When Rb2InNpBr6 (space group P21/c) is calculated with r²SCAN+U, the formation energy is -1.75 eV/atom.
We ran r²SCAN on Ho3Ru2Ge3 (space group Cmcm) and found that its cell volume per atom is 19.7 Å^3/atom.
We ran r²SCAN on FeInUS3 (space group Cmcm) and found that its number of 3d electrons per iron atom in filled states is 6.5, its Fe 3d-band center vs. E_F (occupied states) is -3.31 eV, its number of 5s electrons per indium atom in filled states is 1.9, its In 5s-band center vs. E_F (occupied states) is -3.73 eV, its number of 5p electrons per indium atom in filled states is 0.9 and its number of 6d electrons per uranium atom in filled states is 2.6.
We ran r²SCAN on Ti2Ta2Mo (space group C2/m) and found that its Ti 3d partial density of states at the Fermi level per eV per Ti atom is 1.18, its Ta 5d partial density of states at the Fermi level per eV per Ta atom is 0.90 and its Mo 4d partial density of states at the Fermi level per eV per Mo atom is 0.54.
When Ag6TeS2 (space group C2/m) is calculated with r²SCAN+rVV10, the Fermi-level density of states is 0.014 per eV per atom.
When BaLa3Ir (space group C2/m) is calculated with r²SCAN, the shear modulus G is 12.6 GPa, the elastic modulus is 31.4 GPa, the Poisson's ratio is 0.25, the density is 6.11 g cm⁻³, the bulk modulus B is 20.5 GPa and the A_U is 0.35.
We ran r²SCAN on Rh2Al5 (space group P63/mmc) and found that its average interband ε₂ between 800 and 2500 nm is 35.
We ran r²SCAN+rVV10 on Fr2RbInI6 (space group Fm-3m) and found that its number of 4p electrons per rubidium atom in filled states is 6.0, its Rb 4p-band center vs. VBM (occupied states) is -9.85 eV, its number of 5s electrons per indium atom in filled states is 1.0, its In 5s-band center vs. VBM (occupied states) is -5.60 eV, its number of 5p electrons per indium atom in filled states is 1.7 and its number of 5p electrons per iodine atom in filled states is 5.5.